First-principles data

Task: estimate the SCAN result for Si2SnGe (P21/m) (remark: doubtful: it includes the strain energy of another functional's geometry).
Answer: excess enthalpy over a mechanical mixture of R-3m SiSn and R-3m SiGe 26.54 meV/atom

Task: estimate the LDA result for the (0001) surface of rhombohedral antimony (14.7-Å-thick slab).
Answer: workfunction 4.49 eV
Measurements on Sb (rhombohedral, R-3m) find a work function of 4.55 eV.